[r2SCAN+rVV10] H2S adsorbed on bare α-quartz SiO2(0001) with siloxane-bridge termination, coverage 0.70 × 10¹⁴ cm⁻², molecular state: E_def(surface) = 0.00 eV, adsorbate distortion energy = 0.00 eV, interaction energy between the deformed adsorbate and the deformed surface = -0.18 eV, ΔE_c,nl on adsorption (nonlocal dispersion term) = -0.10 eV, zero-point energy change upon adsorption (ΔZPE) = 0.04 eV, maximum adsorbate vibrational wavenumber (harmonic approximation) = 2716 cm^-1
[r2SCAN+rVV10] AlMe2Cl adsorbed on Si(100)-(2×1), with one OH and one H on each dimer, and every OH on the same side of the row, coverage 0.85 per nm², intact: E_def(surface) = 0.25 eV, adsorbate distortion energy = 0.36 eV, interaction energy between the deformed adsorbate and the deformed surface = -2.22 eV, ΔE_c,nl on adsorption (nonlocal dispersion term) = -0.32 eV